Calculated properties

Ir$_{5}$Rh$_{4}$ (I4/mmm), (100) face, 12.1 Å thick layer; PET-MAD-S 1.6 (machine-learned potential); surface energy σ 2.6 J m⁻²
RuFeRhGa (F$\bar{4}$3m), (110) face, 8.4 Å thick layer; PBEsol; surface energy σ 2.3 J m⁻²
La$_{2}$Hf$_{2}$O$_{5}$Se$_{2}$ (I4/mmm), (101) face, 4.0 Å thick layer; HSE06; surface energy σ 0.8 J m⁻²
ordered In$_{0.25}$Ga$_{0.75}$As$_{0.25}$Sb$_{0.75}$ (Cm), (010) face, 13.8 Å thick layer; r²SCAN; surface energy σ 0.3 J m⁻²
Fe$_{4}$Pt$_{4}$Ni (I4/mmm), (100) face, 12.1 Å thick layer; HISS (remark: doubtful: it includes the strain energy of another functional's geometry); surface energy σ 2.1 J m⁻²
ScIrGa2 (Cmcm), (110) surface, 7.7 Å film; PET-MAD-S 1.6 (machine-learned potential); surface energy σ 2.0 J m⁻²
TiVSn (I4/mmm), (001) face, 14.3 Å thick layer; LDA (remark: doubtful: it includes the strain energy of another functional's geometry); surface energy σ 1.0 J m⁻²
Hf$_{5}$Rh$_{4}$Cu (P4/mmm), (110) face, 9.2 Å thick layer; HSE06 (remark: doubtful: it includes the strain energy of another functional's geometry); surface energy σ 1.5 J m⁻²